{"formula": "PbSnO₂", "sg": "No. 129", "case": "2D slab, 3 layers", "xc": "PBE+D3(BJ)", "mean NN distance [Å]": 2.279, "thickness between the outermost atoms [Å]": 12.35, "average interlayer distance d [Å]": 4.981}